Relaxed structures from a DFT study of the reaction Na-O + NH3 → Na-NH2 + H-O of one molecule with one Na-O bond in amorphous Na2Si2O5

They can include metastable forms, forms that only their symmetry keeps from distorting, and reference structures, such as a clean host or a free molecule. Many lattices were held, and may come from another functional. Learned potentials proposed many of the starting structures, and made any amorphous part.

A cell of the film after the reaction (3 H, 1 N, 24 Na, 60 O and 24 Si atoms), relaxed in r2SCAN+rVV10:
112
Lattice="12.013 0.8759 -0.0353 0.8504 10.7735 -0.0115 -0.0292 -0.0181 11.2346" pbc="T T T"
Na 11.52 1.908 -0.026
Na 9.246 3.995 0.049
O 3.472 4.141 0.136
O 9.007 8.192 0.127
Na 7.539 1.523 0.215
O 0.563 3.041 0.215
Na 4.161 6.506 0.419
O 2.902 8.487 0.387
O 7.36 10.191 0.391
O 4.769 10.252 0.388
O 11.263 6.823 0.468
Na 7.519 5.942 0.861
O 7.142 3.638 0.989
Si 8.265 9.131 1.188
Na 1.221 7.046 1.261
Si 3.888 9.36 1.374
Si 3.372 4.292 1.724
Si 0.725 3.161 1.781
O 9.466 5.611 2.038
Si 10.876 6.3 2.012
O 9.291 10.08 2.017
O 7.399 8.138 2.139
O 2.865 5.744 2.168
O 4.795 8.282 2.181
O 2.303 3.068 2.284
O 2.924 10.257 2.323
O 6.141 1.653 2.411
O 11.867 2.77 2.373
Si 6.4 3.337 2.379
O 4.856 3.956 2.399
O 12.122 5.361 2.471
O 11.031 7.683 2.866
O 0.864 8.67 2.93
O 9.842 1.267 3.032
Si 6.125 8.45 3.157
O 6.227 10.066 3.4
Si 9.738 10.784 3.395
Si 11.174 2.02 3.609
Si 2.038 9.666 3.591
Si 6.028 0.728 3.716
O 7.162 3.762 3.718
Si 11.782 8.713 3.862
H 3.926 4.266 4.119
O 0.268 0.119 4.236
Na 8.879 5.188 4.189
O 10.575 9.772 4.335
O 8.434 11.274 4.254
Na 2.809 2.196 4.43
Na 2.684 6.633 4.376
O 6.145 7.54 4.444
O 2.979 9.012 4.659
O 5.082 1.431 4.837
O 10.577 3.015 4.76
Na 5.831 5.196 4.841
H 2.626 4.435 5.033
N 3.651 4.422 5.087
O 12.536 8.178 5.104
Na 8.266 2.557 5.399
O 0.937 2.91 5.66
Si 11.317 4.065 5.809
O 10.654 5.483 5.772
Na 4.563 8.124 6.049
Na 1.548 9.159 6.417
Si 5.246 1.626 6.457
Na 7.429 7.419 6.457
Na 12.432 6.747 6.628
O 6.269 2.851 6.656
O 7.647 5.077 6.663
Na 10.03 10.042 6.714
O 2.754 6.96 6.856
O 6.732 10.999 6.93
O 3.852 1.763 7.206
Si 1.023 2.217 7.241
O 1.172 0.647 7.267
O 9.135 1.521 7.286
Na 3.535 4.63 7.257
O 11.399 3.525 7.405
Si 6.855 4.065 7.595
H 3.18 2.441 7.659
O 8.248 9.097 7.83
O 5.693 7.287 7.889
O 11.913 9.705 7.865
Na 9.601 5.017 8.036
O 2.032 3.115 8.123
Na 11.202 1.173 8.276
Si 7.411 10.359 8.274
O 5.55 4.666 8.386
Si 2.631 7.118 8.407
Na 3.812 10.778 8.459
Si 8.565 1.862 8.736
O 7.793 3.359 8.735
O 1.116 6.624 8.906
Si 5.312 6.22 8.993
O 2.781 8.664 8.983
O 7.386 0.742 9.104
Si 12.006 8.735 9.092
O 3.645 6.152 9.243
O 6.151 9.995 9.326
O 10.651 7.94 9.41
Na 7.488 7.758 9.463
O 9.558 1.943 10.005
Na 1.648 4.39 10.016
O 9.178 5.891 10.103
O 5.99 6.332 10.431
Si 2.095 9.262 10.371
O 12.593 9.494 10.448
O 2.182 10.826 10.39
Na 5.516 3.688 10.574
Si 10.02 7.105 10.645
O 5.082 1.538 10.676
Si 6.042 10.763 10.791
Na 2.764 1.865 11.152

A cell of the film with the gas or its products, at a minimum along the reaction's path (3 H, 1 N, 24 Na, 60 O and 24 Si atoms), relaxed in r2SCAN+rVV10:
112
Lattice="10.5863 -0.2178 0.1913 -0.2059 11.5864 0.1078 0.2022 0.1109 12.012" pbc="T T T"
O 6.324 1.364 0.181
O 4.714 3.331 0.628
O 1.853 0.929 1.003
O 7.349 3.601 1.075
Si 8.981 3.778 1.073
Si 4.056 4.822 1.111
O 9.791 2.438 1.183
Na 10.144 0.24 1.305
O 2.48 4.742 1.3
O 3.836 7.971 1.293
O 9.179 9.742 1.265
Na 4.048 1.155 1.615
Na 1.347 2.923 1.668
O 5.018 5.364 2.246
O 8.578 7.33 2.217
O 9.234 4.709 2.433
O 1.571 7.91 2.644
Si 8.763 8.966 2.56
Na 5.994 7.263 2.785
Si 3.197 8.265 2.754
Na 6.065 3.588 2.976
O 3.181 9.897 2.993
H 1.468 4.96 3.117
Si 8.918 6.09 3.199
O 7.361 9.334 3.31
O 4.055 2.795 3.542
H 2.223 3.631 3.72
O 9.961 9.022 3.72
N 1.363 4.187 3.776
Si 0.49 8.094 3.837
O 3.978 7.534 3.915
Na 3.76 5.299 4.076
O 7.601 5.877 4.138
O 10.222 6.473 4.1
Na 9.755 3.17 4.245
O 5.348 10.714 4.208
O 3.248 0.429 4.379
Si 3.752 10.556 4.364
H 1.261 4.51 4.748
Si 6.805 10.112 4.672
Si 3.834 1.89 4.811
O 7.77 11.412 4.897
O 6.847 3.552 5.082
O 1.115 8.351 5.285
O 9.959 1.483 5.531
Si 7.583 4.988 5.532
O 5.187 1.599 5.698
O 3.36 9.73 5.68
O 2.738 2.484 5.878
O 6.687 9.145 5.93
Si 8.789 0.557 6.049
O 9.007 4.662 6.071
Na 4.68 7.872 6.087
Na 1.213 0.673 6.191
Si 6.4 2.48 6.252
O 4.073 4.705 6.355
Na 0.087 6.327 6.359
O 6.476 5.769 6.489
Si 2.075 9.067 6.507
Na 9.742 9.263 6.487
O 1.413 4.682 6.63
O 7.585 1.538 6.774
Si 2.716 3.849 6.799
O 1.195 10.189 7.193
O 8.909 11.089 7.29
Na 10.212 3.109 7.361
Si 5.346 4.935 7.388
O 2.691 7.94 7.429
O 6.001 3.417 7.54
Na 7.381 7.689 7.632
O 9.608 7.522 7.817
Na 6.747 10.674 7.766
O 0.911 1.654 8.255
O 2.974 3.386 8.368
O 3.499 0.851 8.677
O 4.945 5.677 8.703
Si 2.293 1.972 8.921
Na 2.595 6.332 8.853
Na 7.585 2.514 9.031
Na 10.366 10.879 9.013
O 6.991 9.096 9.325
Si 9.862 7.314 9.366
Na 2.05 9.332 9.379
O 9.44 3.659 9.459
O 4.512 10.175 9.541
O 0.313 6.187 9.566
O 6.002 0.822 9.695
Si 4.492 0.177 9.751
O 8.566 6.326 9.949
Na 4.323 3.977 10.187
Si 9.581 5.026 10.206
O 10.283 8.575 10.226
Si 5.808 9.429 10.301
Na 6.392 6.082 10.407
O 8.518 0.536 10.588
Na 10.296 1.879 10.566
O 2.204 2.195 10.558
O 6.566 3.732 10.6
O 1.097 11.29 10.873
Si 7.007 0.445 11.007
O 5.262 8.111 11.037
O 2.551 7.746 11.097
Na 8.635 9.765 11.122
O 3.886 0.354 11.246
Si 2.271 0.752 11.477
O 6.314 10.496 11.478
O 4.419 5.894 11.746
Si 3.955 7.488 11.783
O 9.704 4.845 11.856
Na 1.288 6.02 11.928
Si 6.422 3.121 12.036
Na 0.795 9.314 11.963

A cell of the film with the gas or its products, at a minimum along the reaction's path (3 H, 1 N, 24 Na, 60 O and 24 Si atoms), relaxed in r2SCAN+rVV10:
112
Lattice="10.5863 -0.2178 0.1913 -0.2059 11.5864 0.1078 0.2022 0.1109 12.012" pbc="T T T"
O 4.788 3.256 0.536
O 1.918 0.941 1.024
O 7.4 3.482 1.017
Si 4.076 4.717 1.028
Si 9.029 3.73 1.054
O 2.508 4.591 1.091
O 9.879 2.426 1.23
O 3.85 7.835 1.382
O 9.19 9.854 1.428
Na 4.141 1.116 1.469
Na 10.311 0.303 1.708
Na 1.606 2.895 2.103
O 4.971 5.237 2.233
O 8.575 7.371 2.212
O 9.2 4.739 2.36
O 1.454 7.915 2.613
Si 8.73 8.985 2.648
Si 3.061 8.218 2.709
Na 5.948 7.135 2.772
Na 6.053 3.429 2.899
O 3.17 9.795 3.078
H 1.227 5.175 3.208
Si 8.862 6.082 3.155
O 4.116 2.43 3.421
O 7.305 9.259 3.394
N 1.396 4.386 3.839
O 9.92 9.02 3.837
O 3.813 7.357 3.898
Si 0.418 8.043 3.874
Na 3.612 4.88 3.951
O 7.529 5.822 4.057
O 10.101 6.478 4.133
Na 9.873 3.285 4.19
O 5.31 10.668 4.262
Si 3.737 10.453 4.465
O 3.152 0.246 4.618
Si 6.781 10.101 4.732
Si 3.772 1.766 4.802
H 1.112 4.725 4.76
H 3.716 7.78 4.773
O 7.748 11.41 4.831
O 6.76 3.498 5.029
O 1.159 8.207 5.282
O 9.913 1.529 5.391
Si 7.507 4.931 5.455
O 3.441 9.414 5.679
O 5.097 1.562 5.767
O 2.651 2.472 5.77
Si 8.779 0.591 5.95
O 8.922 4.634 6.035
O 6.701 9.213 6.044
Na 1.127 0.684 6.115
Si 6.339 2.45 6.233
O 4.038 4.63 6.281
Na 0.041 6.212 6.318
O 6.429 5.745 6.408
Na 9.736 9.265 6.416
Si 2.042 8.973 6.53
O 7.556 1.515 6.721
Si 2.69 3.779 6.758
O 1.422 4.672 6.905
O 1.203 10.198 7.047
O 9.011 11.141 7.173
Na 10.197 3.08 7.3
Si 5.294 4.929 7.303
Na 4.842 8.401 7.425
O 5.994 3.428 7.507
Na 7.529 7.528 7.453
O 2.593 7.945 7.593
O 9.715 7.54 7.805
Na 6.988 10.748 7.903
O 0.871 1.644 8.208
O 3.079 3.212 8.285
O 3.345 0.641 8.625
O 4.881 5.704 8.604
Na 2.393 6.052 8.601
Si 2.271 1.89 8.866
Na 7.634 2.581 8.921
Na 10.426 10.889 8.916
O 6.679 8.816 9.041
O 9.484 3.673 9.387
Si 9.869 7.323 9.371
Na 1.99 9.193 9.474
O 4.419 10.04 9.531
O 5.865 0.741 9.551
O 0.318 6.217 9.608
Si 4.379 0.05 9.696
O 8.566 6.315 9.885
Na 4.345 3.936 10.111
O 8.453 0.589 10.22
Si 9.585 5.019 10.172
O 10.225 8.6 10.247
Si 5.773 9.318 10.219
Na 6.384 6.089 10.297
O 2.202 2.122 10.503
O 6.622 3.735 10.52
Na 10.28 1.872 10.556
Si 6.987 0.43 10.764
O 0.94 11.297 10.973
O 3.805 0.224 11.203
O 2.543 7.736 11.226
O 5.275 8.126 11.16
O 6.46 10.436 11.231
Na 8.946 10.116 11.269
Si 2.211 0.735 11.491
O 4.502 5.863 11.719
O 9.693 4.789 11.808
Si 3.97 7.42 11.823
Si 6.489 3.072 11.935
Na 1.314 5.869 11.858
O 6.569 1.41 12.005
Na 0.768 9.255 12.048

A cell of the film after the reaction (3 H, 1 N, 24 Na, 60 O and 24 Si atoms), relaxed in r2SCAN+rVV10:
112
Lattice="10.5863 -0.2178 0.1913 -0.2059 11.5864 0.1078 0.2022 0.1109 12.012" pbc="T T T"
O 4.789 3.249 0.536
O 1.924 0.964 1.042
O 7.402 3.468 1.011
Si 9.028 3.732 1.046
Si 4.089 4.714 1.032
O 2.52 4.599 1.1
O 9.893 2.431 1.171
O 3.859 7.828 1.382
O 9.205 9.843 1.433
Na 4.141 1.117 1.472
Na 10.317 0.31 1.703
Na 1.618 2.91 2.115
O 4.996 5.23 2.231
O 8.58 7.356 2.213
O 9.192 4.712 2.379
O 1.461 7.891 2.613
Si 8.74 8.972 2.647
Si 3.066 8.206 2.708
Na 5.958 7.134 2.773
Na 6.066 3.404 2.895
O 3.159 9.785 3.074
H 1.296 5.192 3.175
Si 8.86 6.067 3.159
O 4.12 2.429 3.426
O 7.313 9.254 3.388
N 1.438 4.425 3.838
O 9.927 9.001 3.838
O 3.827 7.355 3.897
Si 0.424 8.022 3.873
Na 3.658 4.885 3.966
O 7.529 5.822 4.067
O 10.102 6.46 4.135
Na 9.921 3.333 4.246
O 5.308 10.658 4.246
Si 3.735 10.446 4.456
O 3.153 0.24 4.611
H 1.164 4.81 4.744
Si 6.783 10.102 4.72
Si 3.77 1.76 4.803
H 3.725 7.778 4.772
O 7.739 11.42 4.815
O 6.749 3.5 5.033
O 1.166 8.187 5.28
O 9.909 1.537 5.379
Si 7.497 4.93 5.463
O 3.442 9.409 5.674
O 5.093 1.556 5.772
O 2.643 2.462 5.768
Si 8.775 0.596 5.934
O 6.708 9.217 6.034
Na 1.116 0.677 6.115
O 8.909 4.634 6.053
Si 6.334 2.448 6.235
O 4.032 4.621 6.287
Na 0.035 6.213 6.325
O 6.418 5.745 6.415
Na 9.733 9.263 6.4
Si 2.043 8.964 6.524
O 7.554 1.515 6.717
Si 2.682 3.769 6.757
O 1.413 4.663 6.903
O 1.2 10.189 7.035
O 9.012 11.142 7.151
Na 10.19 3.079 7.319
Si 5.286 4.922 7.31
Na 7.533 7.53 7.447
Na 4.849 8.408 7.409
O 5.991 3.423 7.511
O 2.599 7.941 7.589
O 9.717 7.551 7.804
Na 6.988 10.755 7.896
O 0.853 1.644 8.214
O 3.07 3.199 8.283
O 3.31 0.622 8.634
O 4.869 5.691 8.612
Na 2.394 6.054 8.604
Si 2.255 1.887 8.872
Na 7.64 2.586 8.916
Na 10.418 10.885 8.902
O 6.656 8.821 9.017
O 9.486 3.685 9.413
Si 9.867 7.34 9.371
Na 1.996 9.166 9.472
O 4.397 10.029 9.541
O 5.829 0.737 9.554
O 0.316 6.235 9.614
Si 4.35 0.036 9.704
O 8.564 6.334 9.884
Na 4.338 3.925 10.115
O 8.428 0.599 10.19
Si 9.582 5.04 10.185
O 10.229 8.62 10.24
Si 5.764 9.315 10.209
Na 6.382 6.081 10.294
O 2.199 2.13 10.507
O 6.618 3.729 10.517
Na 10.269 1.874 10.581
Si 6.968 0.428 10.749
O 0.878 11.341 11.018
O 3.767 0.203 11.209
O 2.548 7.729 11.23
O 5.28 8.118 11.153
O 6.456 10.432 11.217
Na 8.992 10.17 11.279
Si 2.189 0.752 11.51
O 4.512 5.857 11.72
O 9.677 4.832 11.825
Si 3.977 7.413 11.822
Si 6.488 3.064 11.931
Na 1.317 5.869 11.873
O 6.561 1.401 12
Na 0.775 9.255 12.049

A cell of the film with the gas or its products, at a minimum along the reaction's path (3 H, 1 N, 24 Na, 60 O and 24 Si atoms), relaxed in r2SCAN+rVV10:
112
Lattice="12.013 0.8759 -0.0353 0.8504 10.7735 -0.0115 -0.0292 -0.0181 11.2346" pbc="T T T"
Na 2.845 1.858 0.126
O 3.452 4.173 0.147
O 8.966 8.161 0.117
O 0.475 3.032 0.151
Na 7.704 1.515 0.268
O 3.022 8.461 0.34
Na 4.199 6.437 0.431
O 11.306 6.894 0.499
O 7.476 10.291 0.524
O 4.923 10.206 0.64
Na 7.533 5.902 0.835
O 7.127 3.597 1.013
Si 8.259 9.071 1.228
Na 1.276 7.093 1.313
Si 3.905 9.299 1.444
Si 0.663 3.095 1.715
Si 3.324 4.238 1.741
O 9.455 5.67 1.977
Si 10.893 6.297 2.015
O 7.298 8.058 2.073
O 11.794 2.677 2.24
O 2.239 3.007 2.199
O 9.342 9.827 2.161
O 2.868 5.683 2.272
O 4.699 8.196 2.336
O 2.873 10.183 2.329
Si 6.375 3.286 2.399
O 4.797 3.824 2.409
O 6.217 1.596 2.466
O 12.075 5.275 2.451
O 11.118 7.616 2.948
O 9.837 1.118 3.01
O 0.95 8.573 3.109
Si 6.109 8.379 3.188
O 6.271 9.986 3.418
Si 11.115 1.995 3.516
Si 9.783 10.633 3.477
O 7.083 3.788 3.741
Si 2.038 9.696 3.656
Si 6.082 0.641 3.75
Si 11.843 8.594 4.002
H 4.038 3.96 4.108
Na 8.781 5.232 4.073
O 0.249 0.175 4.221
O 8.479 11.156 4.309
Na 2.764 6.649 4.477
O 6.166 7.487 4.49
O 10.661 9.69 4.458
O 10.491 3.044 4.59
H 2.542 4.254 4.623
O 3.018 9.294 4.823
O 5.166 1.31 4.885
N 3.515 4.245 4.947
Na 5.85 5.231 4.945
Na 2.291 1.086 5.316
O 0.587 7.149 5.267
Na 8.218 2.55 5.374
H 3.539 3.404 5.545
O 0.808 3.07 5.607
Si 11.168 4.138 5.64
O 10.496 5.551 5.576
Na 4.697 8.342 6.215
Si 5.118 1.635 6.49
Na 7.49 7.342 6.462
Na 1.557 8.919 6.466
O 6.286 2.741 6.705
O 7.597 5.005 6.662
Na 0.536 5.614 6.775
O 2.911 6.958 6.836
Na 9.983 10.005 6.782
O 3.681 2.148 6.869
O 9.02 1.474 7.247
O 11.132 3.565 7.214
O 6.299 11.013 7.242
Si 0.832 2.571 7.279
O 1.181 1.028 7.4
Na 3.454 4.347 7.489
Si 6.837 3.988 7.614
O 8.133 9.144 7.728
O 5.774 7.212 7.9
O 11.92 9.838 7.864
Na 11.13 1.296 7.996
Na 9.553 5.046 7.958
O 1.437 3.768 8.112
O 5.524 4.597 8.391
Si 2.721 7.136 8.383
Si 7.301 10.333 8.351
Na 3.05 0.672 8.593
Si 8.522 1.813 8.722
O 7.786 3.332 8.773
O 1.169 6.767 8.869
O 2.906 8.701 8.913
Si 5.343 6.161 8.997
O 7.332 0.718 9.122
Si 12.083 8.883 9.096
O 3.678 6.157 9.263
Na 7.516 7.719 9.441
O 10.725 8.129 9.503
O 6.252 9.806 9.543
O 9.565 1.885 9.952
O 9.319 5.949 10.013
Na 1.511 4.55 10.147
Si 2.288 9.313 10.317
O 6.031 6.242 10.432
O 0.723 8.791 10.444
O 2.476 10.864 10.429
O 4.982 1.45 10.612
Na 5.502 3.618 10.596
Si 10.082 7.175 10.642
Si 6.094 10.711 10.911
Na 11.59 1.818 10.99
Na 9.302 3.99 11.16

A cell of the film with the gas or its products, at a minimum along the reaction's path (3 H, 1 N, 24 Na, 60 O and 24 Si atoms), relaxed in r2SCAN+rVV10:
112
Lattice="12.013 0.8759 -0.0353 0.8504 10.7735 -0.0115 -0.0292 -0.0181 11.2346" pbc="T T T"
Na 11.516 1.915 -0.035
Na 9.231 3.982 0.044
O 3.464 4.14 0.138
O 9.013 8.199 0.123
Na 7.531 1.516 0.224
O 0.562 3.037 0.221
Na 4.157 6.505 0.419
O 2.901 8.482 0.382
O 7.348 10.182 0.387
O 4.756 10.259 0.384
O 11.257 6.811 0.465
Na 7.511 5.938 0.868
O 7.135 3.632 0.987
Na 1.212 7.045 1.247
Si 8.262 9.129 1.186
Si 3.882 9.359 1.37
Si 3.367 4.293 1.726
Si 0.722 3.159 1.786
O 9.459 5.606 2.04
Si 10.869 6.295 2.011
O 9.28 10.084 2.015
O 7.4 8.132 2.136
O 2.858 5.746 2.166
O 4.795 8.283 2.172
O 2.299 3.068 2.289
O 2.916 10.252 2.32
O 6.13 1.651 2.412
O 11.865 2.768 2.38
Si 6.393 3.334 2.378
O 4.852 3.959 2.398
O 12.118 5.361 2.473
O 11.022 7.681 2.862
O 0.856 8.668 2.924
O 9.839 1.262 3.03
Si 6.123 8.445 3.152
O 6.228 10.061 3.398
Si 9.732 10.782 3.396
Si 11.168 2.015 3.611
Si 2.031 9.66 3.587
Si 6.022 0.724 3.716
O 7.156 3.758 3.717
Si 11.775 8.71 3.857
H 3.934 4.225 4.127
O 0.264 0.113 4.236
Na 8.876 5.182 4.188
O 10.567 9.767 4.333
O 8.429 11.276 4.254
Na 2.79 2.168 4.434
Na 2.688 6.62 4.364
O 6.14 7.534 4.439
O 2.972 9.004 4.653
O 5.073 1.423 4.837
O 10.567 3.007 4.762
Na 5.825 5.191 4.844
H 2.625 4.417 5.026
N 3.65 4.397 5.089
O 12.532 8.175 5.098
Na 8.255 2.556 5.4
O 0.925 2.912 5.657
Si 11.305 4.06 5.808
O 10.645 5.48 5.767
Na 4.559 8.123 6.041
Na 1.541 9.152 6.411
Si 5.24 1.618 6.457
Na 7.427 7.416 6.463
Na 0.45 5.84 6.634
O 6.256 2.849 6.658
O 7.642 5.069 6.657
Na 10.031 10.016 6.734
O 2.76 6.947 6.848
O 6.737 10.995 6.926
O 3.85 1.744 7.216
Si 1.014 2.216 7.237
O 1.163 0.646 7.26
O 9.126 1.507 7.286
Na 3.546 4.614 7.26
O 11.39 3.524 7.404
Si 6.851 4.06 7.593
H 3.176 2.425 7.655
O 8.242 9.092 7.84
O 5.691 7.285 7.887
O 11.914 9.695 7.869
Na 9.589 5.024 8.04
O 2.025 3.113 8.116
Na 11.186 1.168 8.263
Si 7.404 10.357 8.275
O 5.553 4.666 8.391
Si 2.632 7.107 8.398
Na 3.789 10.779 8.471
Si 8.558 1.854 8.735
O 7.792 3.353 8.73
O 1.116 6.605 8.89
Si 5.311 6.22 8.994
O 2.773 8.653 8.977
O 7.376 0.74 9.108
Si 12.005 8.713 9.086
O 3.644 6.147 9.241
O 6.139 9.999 9.323
O 10.651 7.913 9.4
Na 7.478 7.767 9.475
O 9.554 1.938 10.003
Na 1.634 4.387 10.015
O 9.158 5.888 10.112
O 5.985 6.337 10.434
Si 2.085 9.247 10.367
O 12.591 9.462 10.449
O 2.165 10.812 10.387
Na 5.505 3.688 10.568
Si 10.012 7.097 10.644
O 5.079 1.54 10.678
Si 6.033 10.764 10.79
Na 2.763 1.859 11.176

A cell of the film after the reaction (3 H, 1 N, 24 Na, 60 O and 24 Si atoms), relaxed in r2SCAN+rVV10:
112
Lattice="12.013 0.8759 -0.0353 0.8504 10.7735 -0.0115 -0.0292 -0.0181 11.2346" pbc="T T T"
O 3.416 4.148 0.1
O 8.955 8.096 0.117
Na 7.604 1.516 0.195
O 0.508 2.935 0.18
O 11.323 6.851 0.377
O 2.959 8.462 0.396
O 7.443 10.223 0.444
Na 4.219 6.466 0.452
O 4.855 10.209 0.592
Na 7.526 5.939 0.824
O 7.15 3.626 0.924
Si 8.28 9.069 1.189
Na 1.273 7.052 1.276
Si 3.9 9.29 1.468
Si 0.708 3.059 1.738
Si 3.359 4.238 1.693
O 9.499 5.545 1.82
Si 10.9 6.247 1.886
O 9.358 9.922 2.043
O 7.373 8.074 2.097
O 2.288 3.013 2.228
O 2.876 5.682 2.197
Si 6.412 3.305 2.313
O 4.847 3.844 2.31
O 4.776 8.188 2.279
O 6.235 1.615 2.363
O 11.923 2.657 2.386
O 12.111 5.288 2.389
O 2.886 10.134 2.403
O 10.998 7.58 2.824
O 9.905 1.115 3.001
O 0.85 8.529 3.033
Si 6.157 8.422 3.167
O 6.262 10.043 3.327
Si 9.785 10.66 3.405
Si 11.201 1.904 3.597
O 7.177 3.758 3.645
Si 6.096 0.682 3.658
Si 2.02 9.546 3.672
Na 8.965 5.093 3.93
Si 11.733 8.544 3.898
H 4.077 4.95 4.01
O 8.482 11.201 4.228
O 0.259 0.015 4.312
Na 2.501 6.397 4.446
O 10.57 9.643 4.384
Na 2.727 2.725 4.474
O 6.271 7.578 4.485
O 10.555 2.932 4.686
O 2.932 8.857 4.74
O 5.201 1.379 4.799
Na 6.197 5.359 4.83
N 3.981 4.725 5.004
H 4.597 3.906 5.053
O 12.413 7.915 5.142
Na 8.191 2.544 5.368
O 0.822 3.137 5.654
Si 11.18 4.055 5.718
O 10.411 5.414 5.675
Na 4.517 7.786 5.99
Si 5.085 1.641 6.398
Na 1.444 8.71 6.36
Na 7.433 7.395 6.476
O 3.611 2.187 6.674
O 6.209 2.746 6.722
O 7.547 5.018 6.67
Na 0.508 5.664 6.82
Na 9.986 10.002 6.791
O 2.662 6.88 6.955
H 2.73 1.63 7.052
O 9.07 1.492 7.23
Na 3.456 4.553 7.193
O 6.176 11.046 7.21
Si 0.928 2.712 7.328
O 11.251 3.481 7.306
O 1.558 1.248 7.517
Si 6.774 4.009 7.615
O 8.063 9.194 7.685
Na 9.51 4.998 7.897
O 5.684 7.223 7.888
O 11.963 9.846 7.888
Na 11.242 1.302 8.036
O 1.486 3.954 8.108
Si 7.225 10.377 8.3
O 5.474 4.606 8.414
Si 2.612 7.107 8.502
Na 3.984 10.71 8.553
Si 8.514 1.822 8.687
O 7.769 3.336 8.733
O 7.28 0.754 9.037
Si 5.295 6.175 9.008
O 2.821 8.687 8.995
O 1.087 6.769 9.076
Si 12.028 8.923 9.159
O 3.647 6.184 9.339
Na 7.476 7.759 9.405
O 10.619 8.225 9.472
O 6.149 9.871 9.484
O 9.524 1.867 9.943
O 9.317 5.954 9.898
Na 1.454 4.575 10.194
O 6.031 6.282 10.42
Si 2.197 9.311 10.398
O 2.396 10.86 10.431
O 12.63 9.721 10.49
Na 5.465 3.636 10.575
Si 10.06 7.167 10.566
O 5.028 1.475 10.665
Si 6.054 10.719 10.906
Na 11.505 1.761 11.09
Na 2.759 1.901 11.114
Na 9.203 3.997 11.072

A cell of the film after the gas was taken out (24 Na, 60 O and 24 Si atoms), relaxed in r2SCAN+rVV10:
108
Lattice="12.013 0.8759 -0.0353 0.8504 10.7735 -0.0115 -0.0292 -0.0181 11.2346" pbc="T T T"
O 8.971 8.183 0.067
Na 2.884 1.821 0.217
Na 7.586 1.541 0.271
O 0.75 2.885 0.296
O 3.082 8.443 0.255
O 3.544 4.16 0.43
O 11.311 6.914 0.407
Na 4.233 6.404 0.516
O 7.415 10.255 0.509
O 4.851 10.324 0.679
Na 7.53 5.954 0.833
O 7.026 3.661 1.031
Si 8.284 9.086 1.195
Na 1.321 7.045 1.322
Si 3.907 9.275 1.412
O 9.512 5.538 1.836
Si 0.782 3.093 1.856
Si 10.895 6.278 1.906
Si 3.42 4.272 2.024
O 7.399 8.044 2.09
O 9.366 9.912 2.07
O 4.795 8.177 2.215
O 6.199 1.599 2.433
O 12.155 5.362 2.365
O 2.847 10.041 2.369
O 11.914 2.732 2.464
O 2.315 3.048 2.506
Si 6.41 3.287 2.464
O 2.943 5.729 2.49
O 4.869 3.888 2.758
O 10.968 7.581 2.887
O 9.931 1.093 3.024
Si 6.153 8.354 3.147
O 0.876 8.469 3.113
O 6.306 9.962 3.387
Si 9.812 10.636 3.434
Si 11.194 1.919 3.634
Si 6.109 0.623 3.71
O 7.277 3.694 3.74
Si 2.017 9.524 3.698
Na 8.912 5.19 3.988
Si 11.741 8.498 3.985
O 0.302 0.042 4.296
O 8.507 11.177 4.252
O 6.166 7.441 4.435
O 10.594 9.632 4.429
Na 2.521 1.966 4.601
Na 2.538 6.633 4.559
O 5.193 1.279 4.844
O 10.548 2.898 4.755
Na 5.928 5.139 4.772
O 2.96 8.965 4.819
O 12.429 7.845 5.205
Na 8.241 2.505 5.413
O 0.828 3.097 5.689
O 10.431 5.426 5.655
Si 11.178 4.056 5.758
Na 4.623 8.17 6.149
Si 5.023 1.751 6.397
Na 7.396 7.372 6.445
O 3.592 2.364 6.569
Na 1.759 9.595 6.645
O 6.235 2.808 6.652
O 7.519 5.075 6.678
Na 0.499 5.533 6.809
O 2.938 6.624 6.825
Na 9.953 9.998 6.793
O 5.242 0.443 7.35
O 9.004 1.478 7.28
Si 0.927 2.494 7.323
O 11.214 3.531 7.337
O 1.202 0.937 7.411
Na 3.423 4.367 7.406
Si 6.778 4.028 7.605
O 7.95 9.267 7.618
O 11.966 9.876 7.797
Na 9.514 5.047 7.908
O 5.684 7.223 7.926
Na 11.088 1.33 8.093
O 1.557 3.61 8.247
Si 2.68 7.027 8.328
Si 7.16 10.44 8.323
O 5.462 4.598 8.41
Na 3.117 0.792 8.554
Si 8.47 1.832 8.736
O 7.738 3.354 8.751
O 1.112 6.72 8.782
O 2.878 8.621 8.78
Si 5.284 6.161 9.025
Si 12.092 8.89 9.011
O 7.263 0.752 9.117
O 3.618 6.133 9.335
Na 7.435 7.804 9.402
O 10.695 8.199 9.422
O 6.15 9.863 9.534
O 9.313 5.987 9.933
O 9.501 1.913 9.98
Si 2.329 9.267 10.215
Na 1.681 4.453 10.25
O 2.518 10.818 10.327
O 6.013 6.25 10.44
O 0.765 8.749 10.374
O 5.003 1.495 10.641
Na 5.46 3.66 10.61
Si 10.08 7.214 10.555
Si 6.043 10.742 10.924
Na 11.639 1.841 10.976
Na 9.133 4.027 11.1
